According to r2SCAN+rVV10, ordered Hf$_{0.5}$Ti$_{0.5}$S$_2$ [C2/m] has a 1D u$_{rms}$(Hf) at 0 K of 0.035 angstrom, a 1D u$_{rms}$(Ti) at 0 K of 0.053 angstrom and a 1D u$_{rms}$(S) at 0 K of 0.049 angstrom.